DFT results

GGA-PBEsol run on AlB2 in P6/mmm, Cu substitutional on Al, substitution level 1/8 finished: energy of substitution = 0.64 eV
HSE06 run on Ba2HfOS3 in Immm, Br substitutional on S (next to 1 Hf), substitution level 1/15 finished: calculated max. energy gap near E_F = 2.688 eV, calculated ε(lowest unoccupied) − ε(highest occupied) = 0.000 eV